compound & space group & theory & Neel temperature [K] & mean-field estimate of the ordering temperature [K] & Curie-Weiss temperature θ$_{CW}$ [K] & magnon bandwidth W [meV] \\
\hline
monoclinic OsSe$_{2}$Br$_{12}$ & C2/m, no. 12 & r2SCAN+rVV10 & 19 & 27 & 4.6 & 11 \\